Q: What does HSE06 give for SrBi2Te4 [R-3m]?
A: The calculated min. direct gap is 1.12 eV and the calculated Eg (with SOC) is 0.08 eV.